S₄Sc₅Si [I4/m, tetragonal] by HSE06 -> electronic DOS in a window of about ±0.4 eV centered on the Fermi energy 0.348 states/eV per atom
sulvanite-type copper vanadium telluride, W incorporated on the vanadium sublattice, substituted fraction x = 1/4 by BEEF-vdW -> substitution energy 1.80 eV
Mg-La-Cu-Zn compound MgLa₂Cu₃Zn₄ [P4̄m2, tetragonal], neutral La-on-Mg antisite, 40-atom host supercell, chemical potentials taken from the elemental phases by PBEsol -> formation enthalpy 0.18 eV
Ta-Co-Ru compound TaCoRu [Imma, orthorhombic] by PET-OMat-S (machine-learned potential) (remark: doubtful: the cell and its end members may not have kept one structure) -> formation energy referenced to the Fd3̄m phases of TaCo₂ and TaRu₂ -13.08 meV atom⁻¹
Nb-Rh-Co compound Nb₂RhCo₂ [P4/mbm, tetragonal] by r2SCAN -> cell parameter a 6.794 angstrom, lattice constant c 3.002 angstrom, mass density 9.744 g/cc, mean nearest-neighbor separation 2.472 angstrom, smallest interatomic separation 2.421 angstrom
La-Ru-Pt compound La₇RuPt₄ [Cm, monoclinic], Co incorporated on the Pt sublattice (site 4 of 4), substituted fraction x = 1/12 by PBEsol -> substitution energy 2.16 eV
palladium boride (Pd₁₃B₂) [P1̄, triclinic], C incorporated on the B sublattice, substituted fraction x = 1/4 by r2SCAN -> cell parameter a 4.902 angstrom, b-axis length 6.300 angstrom, lattice constant c 7.596 angstrom, average of the 6 shortest interatomic distances from the doping site 2.030 angstrom, volumetric strain based on volume per atom -0.028 %
Au-Ag compound AuAg [Pmma, orthorhombic], (001)-oriented surface, 10.0 Å thin film by rev-vdW-DF2 (remark: doubtful: it includes the strain energy of another functional's geometry) -> surface energy 1.04 J m⁻²